At the rev-vdW-DF2 level, Al(C2H5)(hfac) adsorbed on Al/Cu-terminated θ-CuAl2(101) (hfac: hexafluoroacetylacetonate) shows a longest Al–O bond in the adsorbed species of 1.89 Å, a longest O–C bond in the adsorbed species of 1.45 Å and a longest C–F bond in the adsorbed species of 1.36 Å.